Ir (Fm-3m, No. 225), freestanding 0.19-nm-thick (100)-oriented thin film, 1 monolayer, 300 K, transport along [011] / RPBE on rescaled r2SCAN geometries (remark: not checked against measurements; the relaxation wasn't fully converged; functionals differ widely on its moments) / ballistic-limit G/W 6.92 G₀/nm / ballistic conductance per unit area 2.76 ×10¹⁵ S/m² / ballistic G/A as a fraction of the bulk value 1.38 / CRTA conductivity divided by the bulk value at identical τ 1.51 / G↑/(G↑ + G↓) in the ballistic limit (↑ = majority spin) 39 %
TaN (P-6m2), free-standing 0.72 nm thick (0001) film, 5 atomic layers, both faces Ta-terminated, with 6.7 N atoms/nm² adsorbed in an ordered layer on the top face, 300 K, current along [1-100] / RPBE on rescaled r2SCAN geometries (remark: not checked against measurements) / ballistic-limit G/W 6.48 G₀/nm / ballistic conductance per unit area 0.690 ×10¹⁵ S/m² / ballistic G/A as a fraction of the bulk value 16.7 / CRTA conductivity divided by the bulk value at identical τ 13.9